| Formula | Space group | Theory | Width of the photon-energy range with hyperbolic dispersion [eV] | Average interband ε₂ between 800 and 2500 nm |
|---|---|---|---|---|
| Ti6PdSe2 | P-62m | r2SCAN | 0.00 | 50 |